At the LDA level, a neutral Zn vacancy (next to 6 Sc, 3 Zn and 2 Zr) in Zn2Zr3Sc2 in R3m (28-atom cell) shows a N(E) within ~0.4 eV of E_F of 0.901 states/eV per atom. According to HSE12s, a neutral Ba vacancy (9-fold site) in Bi5Ba8Se in I-4 (28-atom cell) has a N(E) within ~0.4 eV of E_F of 0.641 states/eV per atom. At the LDA level, a substitutional Sb impurity at the Ge site (next to 2 Ge and 2 Sn) in SnGe in P-4m2 (1 in 16) shows a N(E) within ~0.4 eV of E_F of 0.143 states/eV per atom. At the HSE06 level, Sn substituting for Bi in Cs3Bi2 in C2/c (12.5% Sn) shows a N(E) within ~0.4 eV of E_F of 0.815 states/eV per atom. According to v2-sregTM, a substitutional As impurity at the Ga site in GaPt5Mg in P4/mmm (1 in 4) has a N(E) within ~0.4 eV of E_F of 0.693 states/eV per atom. At the GGA-PBEsol level, substitutional Ca in Au (1.85% Ca) shows a N(E) within ~0.4 eV of E_F of 0.290 states/eV per atom. According to optPBE-vdW, HfMg14Ca in P-6m2 has a N(E) within ~0.4 eV of E_F of 0.568 states/eV per atom. According to HSE06, Co2CaSi2N in I4/mmm has a N(E) within ~0.4 eV of E_F of 0.371 states/eV per atom. At the r²SCAN level, MoRu7Co2 in Cm shows a N(E) within ~0.4 eV of E_F of 1.014 states/eV per atom. According to HSE06, S substituting for Se (4-fold site) in Rh4InSe8 in I-4m2 (1 in 16) has a N(E) within ~0.4 eV of E_F of 0.452 states/eV per atom. At the SG4 level, a neutral N vacancy in Sr2N2Cl in C2/c (30-atom cell) shows a N(E) within ~0.4 eV of E_F of 0.389 states/eV per atom. According to SCAN+rVV10, Hf14SrSi9 in Cm (close pair) has a N(E) within ~0.4 eV of E_F of 0.496 states/eV per atom. At the optB88-vdW level, a neutral Fe vacancy in FeTi2LaO6 in R3 (40-atom cell) shows a N(E) within ~0.4 eV of E_F of 0.457 states/eV per atom, a spin polarization P close to the Fermi level of -63.13 %, a total magnetic moment per cell of 10.16 μ_B and a largest on-site spin moment of 3.473 μ_B. According to rMS-RPBEl, P substituting for C in Cs2MnFeC6N6 in I4/mmm (1 in 12) has a N(E) within ~0.4 eV of E_F of 0.075 states/eV per atom, a spin polarization P close to the Fermi level of -32.83 %, a total magnetic moment per cell of 1 μ_B and a largest on-site spin moment of 0.913 μ_B. At the WC level, a substitutional Ni impurity at the Co site (next to 2 Cu and 6 Sn) in Sn6Cu3AuCo2 in P312 (1 in 6) shows a N(E) within ~0.4 eV of E_F of 0.518 states/eV per atom. According to GGA-PBEsol, Sn4Au4Sr3Ba in C2/m has a N(E) within ~0.4 eV of E_F of 0.553 states/eV per atom. According to mTASK, a neutral Ti vacancy (site 2 of 2) in Ti4HfC5 in I4/mmm (50-atom cell) (remark: doubtful: the cell's symmetry or starting geometry may have kept it from a lower structure) has a N(E) within ~0.4 eV of E_F of 0.183 states/eV per atom. According to r2SCAN+rVV10, Sc7P3 in P6_3mc has a N(E) within ~0.4 eV of E_F of 0.847 states/eV per atom. At the vdW-DF level, a neutral Ti vacancy in ScTiAl6 in P4/mmm (64-atom cell) shows a N(E) within ~0.4 eV of E_F of 0.387 states/eV per atom. At the r2SCAN+rVV10 level, a substitutional Be impurity at the Si site in Fe5B2Si in I4/mcm (1 in 4) shows a N(E) within ~0.4 eV of E_F of 0.489 states/eV per atom, a spin polarization P close to the Fermi level of -34.35 %, a total magnetic moment per cell of 45.45 μ_B and a largest on-site spin moment of 2.588 μ_B. At the HSE06 level, Pt substituting for Au (next to 2 Au and 10 Cu) in Au3Cu13 in Amm2 (1 in 6) shows a N(E) within ~0.4 eV of E_F of 0.227 states/eV per atom. According to r²SCAN, Mg substituting for Ca in CaYAu2Ga4 in Amm2 (1 in 4) has a N(E) within ~0.4 eV of E_F of 0.264 states/eV per atom. At the r2SCAN+SOC level, a neutral C vacancy (next to 2 Nb, 3 Ta and 1 V) in V2NbTa3C3 in Cm (27-atom cell) shows a N(E) within ~0.4 eV of E_F of 0.496 states/eV per atom. According to r²SCAN, a neutral N vacancy (site 1 of 2) in YHf2N3 in Immm (30-atom cell) has a N(E) within ~0.4 eV of E_F of 0.256 states/eV per atom.